First-principles data

(101) surface of α-cristobalite SiO2 at a coverage of 4.9 NH2 nm⁻², reaction N-H* + WF6 → N-WF5* + HF (first ligand exchange), 1.63 nm² cell by RPBE//r2SCAN+rVV10 (remark: r2SCAN+rVV10 missed its lab check on barriers; the surface is metastable, as it has a lower form) → E_a (from the adsorbed state) 0.87 eV, energy of the activated complex with the isolated reactants taken as zero 1.08 eV, reverse E_a, largest rise from a local minimum to a saddle along the reverse path 0.78 eV, overall E_a (max. rise from any state to a later state, incl. desorption) 1.08 eV
clean Ge(001)-(2×1), reaction Si(SiH3)4(g) → Si(SiH3)3* + SiH3* (dissociative adsorption; the two halves go to facing atoms of two dimer rows) at whichever two nearby dimer atoms give the lowest path (bare Ge and bare Ge), 2.56 nm² cell by HSE06-D3(BJ)//r2SCAN+rVV10 (remark: r2SCAN+rVV10 missed its lab check on barriers) → activation barrier from the adsorbed state 0.92 eV, ΔE‡ measured from the infinitely separated reactants -0.45 eV, reverse barrier 1.94 eV, energetic span of the reaction path (largest rise from any state to a later one) 0.92 eV